With PBEsol, we obtain for the solute Mo on the (111) surface of Cu in Fm-3m (unreconstructed, with the B step (close-packed, with a triangular microfacet), on the vicinal (332) surface with terraces 11.7 Å wide, one Mo per 7.6 Å of step, with Mo in place of a top-layer Cu atom at the step's foot) a vertical distance above the unrelaxed step edge of -2.01 Å, a lateral distance from the unrelaxed step edge (positive towards the lower terrace) of 0.80 Å and a shortest Mo-Cu interatomic distance of 2.51 Å.
With a collision-limit estimate on PBE0-D3(BJ), we obtain for the gas-phase reaction RhCp(CO)(SMe2) → RhCp(CO) + Me2S (remark: not checked against measurements; a ground state's spin is unsure) a log10 of an upper bound on the high-pressure rate constant in s⁻¹ at 200 °C of -0.2, a log10 of an upper bound on the high-pressure rate constant in s⁻¹ at 300 °C of 3.2 and a log10 of an upper bound on the high-pressure rate constant in s⁻¹ at 400 °C of 5.6.
Calculations on the reaction MoCl5 → MoCl4* + Cl* at a full inhibitor layer of methanethiol (bound by MeSH → CH3S* + ½ H2; 6.2 per nm²) on bare TiN(100) (1.78 nm² cell) with r²SCAN+rVV10 yield a reacting Mo-Cl distance at the transition state of 3.36 Å and a reacting Cl-Ti distance at the transition state of 2.29 Å.
Calculations on gaseous Ru(O)H⁻ (triplet, anion of: hydridooxoruthenium) with ωB97X-D3(BJ) (remark: a ground state's spin is unsure) yield a zero-point energy EZP of 0.205 eV.
With r2SCAN, we obtain for off-center N_W in W in No. 229 a relaxation volume in a 216-site supercell of -3.4 Å³, a nearest defect atom–W distance of 2.04 Å, a Δr(N), displacement of the defect atom from the site centre of 1.36 Å and a QTAIM charge of the N defect atom of -1.50 e.
With optB88-vdW//PBE0-D3(BJ), we obtain for the gas-phase reaction RuOF2 → RuF2 + O (remark: not checked against measurements; a ground state's spin is unsure; spin-orbit coupling is treated only roughly) a reaction enthalpy ΔrH at T = 298 K of 520.3 kJ mol⁻¹.
With B2GP-PLYP-D3(BJ)//ωB97X-D3(BJ), we obtain for the electron-induced dipolar dissociation of gaseous SbBr₂(NH₂) into Br⁻ and SbBr(NH₂)⁺ (remark: not checked against measurements) a minimum energy thermochemically required for the reaction at 0 K of 6.83 eV.
With HSE06 on r²SCAN+rVV10 geometries, we obtain for a vacuum-separated Hf₀.₅Zr₀.₅O₂ (010) slab containing 2 cation layers and constructed from the monoclinic structure (space group P21/c) (clean surfaces, Hf and Zr occupying alternate lattice planes) (remark: not checked against measurements; it may have no barrier to the lower form; only metastable) a surface formation energy (mean of both faces) of 2.05 J m⁻², a ΔE vs. bulk monoclinic (P21/c) of 1700.2 meV per cation and a magnitude of the vacuum-level step across the film of 0.24 eV.
Calculations on the W–vacancy pair moving on the Ni sublattice in B31 NiSi (path: the lowest for long-range travel along one line) with RPBE (remark: not checked against measurements) yield a migration energy ΔEm of 2.02 eV.
With r²SCAN+rVV10, we obtain for (001)-oriented polar orthorhombic Hf₀.₅Zr₀.₅O₂ (space group Pca2_1) between short-circuited titanium-terminated TiN(111) electrodes (8 cation planes thick, ordered alloy, rock-salt TiN strained to fit the film, abrupt single-domain model, polarization counted from cubic fluorite, with 1/2 O added for each outermost cation at its top interface, polarized away from the top interface, planes counted from the interface that the polarization points away from) (remark: not checked against measurements; the film became distorted at an interface) a local density of states at the Fermi energy in cation plane 1 of 0.11 per eV per cation, a local density of states at the Fermi energy in cation plane 2 of 0.012 per eV per cation, a local density of states at the Fermi energy in cation plane 3 of 0.0013 per eV per cation, a local density of states at the Fermi energy in cation plane 4 of 0.00041 per eV per cation, a local density of states at the Fermi energy in cation plane 5 of 0.0019 per eV per cation and a local density of states at the Fermi energy in cation plane 6 of 0.020 per eV per cation.
Calculations on the gas-phase reaction e + ZrCl₃(NC₄H₈) → ZrCl₂(NC₄H₈) + Cl⁺ + 2e (ligand: pyrrolidino) with PBE0-D3(BJ)//ωB97X-D3(BJ) (remark: not checked against measurements) yield a minimum energy thermochemically required for the reaction at 0 K of 17.95 eV.
With r2SCAN, we obtain for Os on Si's site in α-quartz SiO2 in P3221 (net spin 2 μB at charge 0 and 3 μB at charge -1, in a metastable form at charge 0) (remark: from an extrapolated curve; such barriers missed their lab check, and real ones can be far lower) a height of the crossing point above the initial-state minimum in the configuration coordinate diagram, hole capture at q = -1 of 1.52 eV.